Relaxed structures from a DFT study of interstitial O at the coincidence interface of Al-terminated θ-CuAl2(001) with Ta-terminated WC-type TaN(0001)

They can include metastable forms and reference structures, such as a clean host or a free molecule. Learned potentials proposed many of the starting structures, and made any amorphous part.

A slab (Al62Cu31N45OTa60), relaxed in r2SCAN with the first 48 atoms held:
199
Lattice="6.0007 6.0007 0 -12.0015 6.0007 0 0 0 35.52" pbc="T T F"
N 1.68 2.054 13.746
N -9.531 5.256 13.701
N -1.928 5.659 13.749
N 5.671 6.046 13.747
N -4.745 6.469 13.737
N -7.523 7.259 13.728
N -5.535 9.249 13.729
N -1.137 2.862 13.8
N -3.934 3.651 13.75
N 3.668 4.057 13.757
N -6.737 4.447 13.77
N 0.883 4.844 13.791
N 2.879 6.842 13.792
N 0.071 7.654 13.776
N -2.721 8.462 13.771
Ta -2.366 4.076 15.233
Ta -5.137 4.861 15.187
Ta -7.973 5.676 15.172
Ta -0.339 6.023 15.22
Ta -10.721 6.429 15.155
Ta -3.154 6.846 15.186
Ta 1.687 8.048 15.224
Ta -8.712 8.436 15.191
Ta -3.969 9.682 15.174
Ta -6.727 10.421 15.196
Ta -1.525 1.22 15.271
Ta 0.488 3.234 15.269
Ta 2.478 5.23 15.32
Ta -5.948 7.657 15.251
Ta -1.124 8.832 15.311
Cu -6.841 4.748 17.242
Cu -3.059 8.53 17.239
Cu -9.945 7.494 17.337
Cu -5.804 11.642 17.342
Cu -2.603 2.602 17.419
Cu -0.912 4.29 17.423
Al -4.739 3.614 17.632
Al -9.335 5.018 17.601
Al -1.927 6.425 17.613
Al -4.758 6.456 17.589
Al 0.818 6.852 17.598
Al -8.035 9.699 17.561
Al -7.471 7.071 17.698
Al -5.394 9.16 17.7
Al -0.283 1.967 17.804
Al 1.44 4.119 17.8
Al 3.557 6.237 17.795
Al -1.16 8.836 18.72
Ta -1.534 1.257 6.514
Ta 0.467 3.257 6.513
Ta -2.331 4.054 6.514
Ta -5.13 4.853 6.507
Ta 2.467 5.257 6.514
Ta -7.932 5.655 6.5
Ta -0.33 6.055 6.515
Ta -10.735 6.457 6.503
Ta -3.13 6.854 6.507
Ta -5.932 7.655 6.5
Ta 1.67 8.055 6.515
Ta -8.734 8.458 6.504
Ta -1.129 8.854 6.508
Ta -3.931 9.655 6.5
Ta -6.734 10.458 6.504
N 1.665 2.059 7.98
N -1.133 2.856 7.989
N -3.932 3.654 7.987
N 3.666 4.059 7.981
N -6.732 4.454 7.979
N 0.868 4.856 7.99
N -9.534 5.257 7.973
N -1.931 5.655 7.987
N 5.665 6.059 7.98
N -4.731 6.455 7.978
N 2.868 6.856 7.99
N -7.534 7.257 7.973
N 0.069 7.655 7.988
N -2.731 8.455 7.979
N -5.534 9.258 7.974
Ta -1.528 1.251 9.416
Ta 0.472 3.252 9.416
Ta -2.326 4.05 9.414
Ta -5.126 4.849 9.405
Ta 2.473 5.251 9.417
Ta -7.927 5.65 9.396
Ta -0.326 6.05 9.416
Ta -10.729 6.452 9.399
Ta -3.125 6.85 9.405
Ta -5.927 7.651 9.397
Ta 1.674 8.05 9.416
Ta -8.729 8.452 9.401
Ta -1.125 8.849 9.409
Ta -3.926 9.65 9.396
Ta -6.729 10.452 9.401
N -9.531 5.253 10.846
N 1.668 2.058 10.859
N -1.13 2.853 10.879
N -3.93 3.651 10.87
N 3.667 4.057 10.863
N -6.73 4.449 10.861
N 0.871 4.853 10.88
N -1.928 5.653 10.87
N 5.666 6.056 10.86
N -4.731 6.454 10.858
N 2.871 6.853 10.88
N -7.53 7.255 10.851
N 0.071 7.653 10.875
N -2.726 8.454 10.862
N -5.531 9.254 10.851
Ta -1.529 1.252 12.337
Ta 0.471 3.251 12.336
Ta -2.327 4.05 12.325
Ta -5.129 4.849 12.31
Ta 2.473 5.251 12.34
Ta -7.926 5.649 12.295
Ta -0.324 6.051 12.329
Ta -10.73 6.453 12.293
Ta -3.126 6.852 12.31
Ta -5.928 7.652 12.303
Ta 1.673 8.048 12.33
Ta -8.728 8.453 12.305
Ta -1.126 8.85 12.333
Ta -3.925 9.65 12.295
Ta -6.73 10.452 12.306
Cu -3.786 1.99 19.346
Cu -9.137 8.394 19.319
Cu -6.736 10.843 19.304
Cu -0.325 5.459 19.361
Cu -6.35 5.25 19.462
Cu -3.558 8 19.459
Al -2.288 3.958 19.868
Al -10.626 6.295 19.896
Al -1.518 1.154 20.366
Al 0.532 3.184 20.392
Al -5.472 9.152 20.638
Al -2.679 10.323 20.631
Al -5.543 3.136 20.74
Al 3.38 4.303 20.686
Al -4.277 5.969 20.684
Al 1.528 6.139 20.739
Al -7.389 7.2 20.673
Al -1.477 7.213 20.766
Cu -9.514 8.086 21.635
Cu -6.428 11.233 21.633
Cu -3.462 2.214 21.718
Cu -0.555 5.131 21.734
Cu -6.521 5.168 21.852
Cu -3.52 8.169 21.855
Al 0.443 1.257 22.764
Al -7.452 9.161 22.843
Al -1.466 3.153 22.922
Al 1.537 4.195 22.873
Al -4.406 4.25 22.872
Al 3.463 6.165 22.877
Al -8.585 6.064 22.983
Al -2.554 6.124 22.997
Al -5.565 7.228 23.015
Al 0.422 7.185 23.012
Al -1.522 9.105 23.009
Al -4.51 10.159 23.076
Cu -3.549 2.25 24.11
Cu -9.474 8.166 24.055
Cu -6.534 11.259 24.053
Cu -0.493 5.168 24.233
Cu -6.392 5.061 24.251
Cu -3.584 8.168 24.353
Cu -5.99 8.975 24.911
Al 0.525 3.055 25.086
Al -10.525 6.215 25.123
Al -1.513 1.165 25.255
Al 3.577 4.131 25.269
Al 1.633 6.015 25.274
Al -7.58 7.056 25.331
Al -2.547 10.265 25.316
Al -0.106 8.541 25.466
Cu -1.91 3.622 25.554
Al -4.217 4.48 25.556
Al -2.154 6.56 25.575
Al -4.926 7.065 26.238
Cu -3.656 2.1 26.483
Cu -6.452 5.073 26.645
Cu -6.37 11.257 26.589
Cu -9.425 7.997 26.718
Cu -4.427 9.482 26.808
Al -0.464 4.928 27.011
Al -6.934 9.019 27.35
Al 0.185 1.947 27.503
Al 2.031 4.181 27.495
Al -10.229 5.755 27.756
Al 3.915 6.402 27.797
Al -3.048 5.474 27.933
Al 1.196 6.717 28.029
Al -1.255 7.486 27.974
Al -2.209 9.989 28.036
Al -5.135 3.413 28.1
Al -7.795 6.686 28.141
Al -2.146 3.061 28.179
O 2.519 5.564 28.604
Al -3.846 7.932 28.673
Al -5.522 5.866 29.016

A slab (Al62Cu31N45OTa60), relaxed in r2SCAN with the first 48 atoms held:
199
Lattice="6.0007 6.0007 0 -12.0015 6.0007 0 0 0 35.52" pbc="T T F"
N 1.68 2.054 13.746
N -9.531 5.256 13.701
N -1.928 5.659 13.749
N 5.671 6.046 13.747
N -4.745 6.469 13.737
N -7.523 7.259 13.728
N -5.535 9.249 13.729
N -1.137 2.862 13.8
N -3.934 3.651 13.75
N 3.668 4.057 13.757
N -6.737 4.447 13.77
N 0.883 4.844 13.791
N 2.879 6.842 13.792
N 0.071 7.654 13.776
N -2.721 8.462 13.771
Ta -2.366 4.076 15.233
Ta -5.137 4.861 15.187
Ta -7.973 5.676 15.172
Ta -0.339 6.023 15.22
Ta -10.721 6.429 15.155
Ta -3.154 6.846 15.186
Ta 1.687 8.048 15.224
Ta -8.712 8.436 15.191
Ta -3.969 9.682 15.174
Ta -6.727 10.421 15.196
Ta -1.525 1.22 15.271
Ta 0.488 3.234 15.269
Ta 2.478 5.23 15.32
Ta -5.948 7.657 15.251
Ta -1.124 8.832 15.311
Cu -6.841 4.748 17.242
Cu -3.059 8.53 17.239
Cu -9.945 7.494 17.337
Cu -5.804 11.642 17.342
Cu -2.603 2.602 17.419
Cu -0.912 4.29 17.423
Al -4.739 3.614 17.632
Al -9.335 5.018 17.601
Al -1.927 6.425 17.613
Al -4.758 6.456 17.589
Al 0.818 6.852 17.598
Al -8.035 9.699 17.561
Al -7.471 7.071 17.698
Al -5.394 9.16 17.7
Al -0.283 1.967 17.804
Al 1.44 4.119 17.8
Al 3.557 6.237 17.795
Al -1.16 8.836 18.72
Ta -1.534 1.257 6.514
Ta 0.467 3.257 6.513
Ta -2.331 4.054 6.514
Ta -5.13 4.853 6.507
Ta 2.467 5.257 6.514
Ta -7.932 5.655 6.5
Ta -0.33 6.055 6.515
Ta -10.735 6.457 6.503
Ta -3.13 6.854 6.507
Ta -5.932 7.655 6.5
Ta 1.67 8.055 6.515
Ta -8.734 8.458 6.504
Ta -1.129 8.854 6.508
Ta -3.931 9.655 6.5
Ta -6.734 10.458 6.504
N 1.665 2.059 7.98
N -1.133 2.856 7.989
N -3.932 3.654 7.987
N 3.666 4.059 7.981
N -6.732 4.454 7.979
N 0.868 4.856 7.99
N -9.534 5.257 7.973
N -1.931 5.655 7.987
N 5.665 6.059 7.98
N -4.732 6.455 7.978
N 2.868 6.856 7.99
N -7.534 7.257 7.973
N 0.069 7.655 7.988
N -2.731 8.455 7.979
N -5.534 9.258 7.973
Ta -1.528 1.251 9.416
Ta 0.472 3.252 9.416
Ta -2.326 4.05 9.414
Ta -5.126 4.849 9.405
Ta 2.473 5.251 9.417
Ta -7.927 5.65 9.396
Ta -0.326 6.05 9.416
Ta -10.729 6.452 9.399
Ta -3.125 6.85 9.405
Ta -5.927 7.651 9.397
Ta 1.674 8.05 9.416
Ta -8.729 8.452 9.401
Ta -1.125 8.849 9.409
Ta -3.926 9.65 9.396
Ta -6.729 10.452 9.401
N -9.531 5.253 10.846
N 1.668 2.058 10.859
N -1.13 2.853 10.879
N -3.93 3.651 10.87
N 3.667 4.057 10.863
N -6.73 4.449 10.861
N 0.871 4.853 10.88
N -1.928 5.653 10.87
N 5.666 6.056 10.86
N -4.731 6.454 10.858
N 2.871 6.853 10.88
N -7.53 7.255 10.851
N 0.07 7.653 10.875
N -2.726 8.454 10.861
N -5.531 9.254 10.851
Ta -1.528 1.252 12.337
Ta 0.471 3.251 12.336
Ta -2.327 4.05 12.325
Ta -5.129 4.849 12.311
Ta 2.473 5.251 12.34
Ta -7.926 5.649 12.295
Ta -0.324 6.051 12.329
Ta -10.73 6.453 12.293
Ta -3.126 6.852 12.31
Ta -5.928 7.652 12.303
Ta 1.673 8.048 12.329
Ta -8.728 8.453 12.305
Ta -1.126 8.85 12.333
Ta -3.925 9.65 12.295
Ta -6.73 10.452 12.306
Cu -3.776 1.972 19.347
Cu -9.141 8.396 19.318
Cu -6.728 10.835 19.298
Cu -0.321 5.451 19.37
Cu -6.323 5.254 19.458
Cu -3.545 7.998 19.461
Al -2.289 3.951 19.85
Al -10.613 6.295 19.894
Al -1.497 1.157 20.368
Al 0.531 3.178 20.403
Al -8.66 4.333 20.628
Al -5.46 9.149 20.635
Al -5.52 3.143 20.727
Al 3.394 4.299 20.684
Al -4.24 5.95 20.682
Al 1.533 6.132 20.75
Al -7.379 7.196 20.661
Al -1.462 7.214 20.777
Cu -9.494 8.09 21.638
Cu -6.411 11.231 21.616
Cu -3.451 2.205 21.717
Cu -0.542 5.132 21.751
Cu -6.487 5.173 21.847
Cu -3.5 8.167 21.858
Al 0.462 1.254 22.759
Al -7.429 9.154 22.838
Al -1.443 3.142 22.923
Al -4.386 4.233 22.883
Al 1.549 4.191 22.884
Al 3.487 6.154 22.868
Al -8.545 6.073 22.98
Al -2.544 6.121 23.031
Al -5.537 7.232 23.02
Al 0.427 7.184 23.03
Al -1.493 9.117 23.008
Al -4.48 10.178 23.04
Cu -6.504 11.249 24.029
Cu -3.527 2.223 24.103
Cu -9.459 8.165 24.055
Cu -6.349 5.075 24.249
Cu -0.474 5.167 24.254
Cu -3.568 8.209 24.342
Cu -5.96 9.011 24.921
Al 0.562 3.049 25.126
Al -10.461 6.169 25.09
Al -1.47 1.14 25.214
Al 3.608 4.127 25.261
Al -8.448 4.259 25.341
Al 1.651 6.011 25.305
Al -7.533 7.086 25.326
Cu -1.843 3.55 25.537
Al -4.089 4.573 25.544
Al -0.007 8.658 25.469
Al -2.026 6.728 25.562
Al -4.862 7.135 26.262
Cu -3.663 2.117 26.46
Cu -6.35 5.144 26.645
Cu -6.315 11.298 26.573
Cu -9.411 8.012 26.698
Cu -4.35 9.529 26.768
Al -0.449 4.992 26.979
Al 0.205 1.795 27.445
Al -6.876 9.073 27.375
Al 2.066 4.218 27.502
Al -10.15 5.75 27.742
Al 3.875 6.354 27.784
Al -2.997 5.654 27.936
Al -1.145 7.577 27.987
Al -2.228 3.214 28.058
Al -5.029 3.498 28.115
Al -8.094 4.058 28.073
Al -7.759 6.744 28.129
Al 1.278 6.694 28.092
O -1.219 1.804 28.588
Al -3.777 8.065 28.708
Al -5.477 5.976 29.017
